Calculated properties

* Cu3AlP2 (P3m1): r2SCAN+rVV10 total magnetic moment per atom 0.00 Bohr magnetons per atom